Task: estimate the PET-OMat-S (machine-learned potential) result for PbZnSSe (Pmm2, No. 25).
Answer: lowest Γ-point phonon frequency excluding acoustic modes (imaginary reported as negative) -99.44 cm-1